| compound | symmetry | system | functional | remark | result |
|---|---|---|---|---|---|
| tetragonal Nb5WMo4 | P4/mmm | - | BEEF-vdW | doubtful | density of states within about 0.2 eV of the Fermi energy 0.665 states/eV per atom |
| orthorhombic Hf2Zn2Ga(110) surface | Cmmm | 4.0 Å thick layer | HSE12+SOC | - | density of states within about 0.2 eV of the Fermi energy 0.256 states/eV per atom |
| tetragonal Sc4AuGa3(110) surface | P4/mmm | 4.7 Å thick layer | HSE | - | density of states within about 0.2 eV of the Fermi energy 0.798 states/eV per atom |
| orthorhombic Pt3Ni | Pmmm | - | PBEsol+SOC | - | density of states within about 0.2 eV of the Fermi energy 1.778 states/eV per atom; largest single-site spin moment (m_max) 0.512 μB; maximum absolute local orbital moment 0.056 μB |
| rhombohedral Ir2CuAl4 | R-3m | - | r²SCAN+D3(BJ)+SOC | - | density of states within about 0.2 eV of the Fermi energy 0.225 states/eV per atom |
| MoPd5 | - | (10-10)-oriented film, ~8 Å thick ({11-20} of the parent hexagonal lattice) | GGA-PBEsol | - | density of states within about 0.2 eV of the Fermi energy 1.051 states/eV per atom |
| orthorhombic TaAsTe | Immm | - | r²SCAN+SOC | - | density of states within about 0.2 eV of the Fermi energy 0.477 states/eV per atom |
| Ni5GeAs2 | - | (001)-oriented film, ~11 Å thick, indexed on the ordered crystal's axes, outermost As replaced by P | DFT-LDA | - | density of states within about 0.2 eV of the Fermi energy 0.588 states/eV per atom |
| rhombohedral InBiO2(10-10) surface | R-3m | 8.7 Å thick layer | r²SCAN | - | density of states within about 0.2 eV of the Fermi energy 0.185 states/eV per atom |
| rhombohedral W4C3 | R-3m | - | HSE | - | density of states within about 0.2 eV of the Fermi energy 0.373 states/eV per atom |
| PtCu4 | I4/m | (001) surface, 7.4 Å film | DFT-LDA | - | density of states within about 0.2 eV of the Fermi energy 0.342 states/eV per atom |
| monoclinic La3PtCu(010) surface | C2/m | 8.1 Å thick layer | SG4 | - | density of states within about 0.2 eV of the Fermi energy 1.067 states/eV per atom |
| body-centered cubic vanadium(10-10) surface | - | 11.1 Å thick layer | DFT-LDA | - | density of states within about 0.2 eV of the Fermi energy 1.698 states/eV per atom |
| MoPAs | C2/m | (110) surface, 5.9 Å film | HLE17 | - | density of states within about 0.2 eV of the Fermi energy 0.571 states/eV per atom |
| tetragonal SrRhGa(101) surface | P4/nmm | 11.2 Å thick layer | GGA-PBEsol | - | density of states within about 0.2 eV of the Fermi energy 0.799 states/eV per atom |
| orthorhombic Ca7Pd2Au2(010) surface | Imm2 | 22.9 Å thick layer | GAM | - | density of states within about 0.2 eV of the Fermi energy 0.610 states/eV per atom |
| tetragonal YPt5Al2(100) surface | I4/mmm | 4.1 Å thick layer | r²SCAN+SOC | doubtful | density of states within about 0.2 eV of the Fermi energy 0.483 states/eV per atom |
| V2CGe | R3m | (11-20) surface, 5.9 Å film | HSE12s | - | density of states within about 0.2 eV of the Fermi energy 0.397 states/eV per atom |
| tetragonal ZrTiCu | P4/nmm | - | GGA-PBEsol | - | density of states within about 0.2 eV of the Fermi energy 0.675 states/eV per atom; G_VRH 45.99 GPa; polycrystalline Young's modulus (Hill) 122.9 GPa; c11 181.6 GPa; c12 74.43 GPa; c13 112.6 GPa |
| rhombohedral AgAl7 | R-3m | - | HSEsol | - | density of states within about 0.2 eV of the Fermi energy 0.326 states/eV per atom |
| monoclinic SrAgVTe3(100) surface | P21/m | 7.6 Å thick layer | DFT-LDA | - | density of states within about 0.2 eV of the Fermi energy 0.686 states/eV per atom; spin polarization near EF 97.70 %; largest single-site spin moment (m_max) 1.949 μB |
| Ti5Ru3 | - | (110) film, about 9 Å thick | HISS | - | density of states within about 0.2 eV of the Fermi energy 0.418 states/eV per atom |
| cubic MgCu2In(110) surface | Fm-3m | 6.6 Å thick layer | GGA-PBEsol | doubtful | density of states within about 0.2 eV of the Fermi energy 0.413 states/eV per atom |
| Sc4Pd2Ag | R-3m | (0001) surface, 7.4 Å film | HSE | - | density of states within about 0.2 eV of the Fermi energy 0.495 states/eV per atom |
| CeN | Fm-3m | - | r²SCAN | doubtful | density of states within about 0.2 eV of the Fermi energy 1.176 states/eV per atom |
| orthorhombic Nb2WMo4(100) surface | Fmm2 | 4.7 Å thick layer | GGA-PBEsol | - | density of states within about 0.2 eV of the Fermi energy 0.912 states/eV per atom |
| tetragonal ZrPdIn2(110) surface | P4/mmm | 6.8 Å thick layer | HSE | doubtful | density of states within about 0.2 eV of the Fermi energy 0.548 states/eV per atom |
| ScSbSe | - | (110)-oriented film, ~11 Å thick, indexed on the ordered crystal's axes, outermost Sc replaced by Y | DFT-LDA | - | density of states within about 0.2 eV of the Fermi energy 0.412 states/eV per atom |
| orthorhombic TaPt2Pd(001) surface | Pmmn | 14.5 Å thick layer | r²SCAN+SOC | - | density of states within about 0.2 eV of the Fermi energy 0.444 states/eV per atom |
| tetragonal La2AgGa2 | P4/mbm | - | MS-B86bl | - | density of states within about 0.2 eV of the Fermi energy 0.910 states/eV per atom |
| trigonal CoAuIn(11-20) surface | P3m1 | 4.4 Å thick layer | HSEsol | - | density of states within about 0.2 eV of the Fermi energy 0.390 states/eV per atom; spin polarization near EF 0.28 %; largest single-site spin moment (m_max) 2.059 μB |
| tetragonal Fe4Rh5Zn(101) surface | P4/mmm | 11.6 Å thick layer | r²SCAN | - | density of states within about 0.2 eV of the Fermi energy 0.416 states/eV per atom; spin polarization near EF -43.94 %; largest single-site spin moment (m_max) 3.490 μB |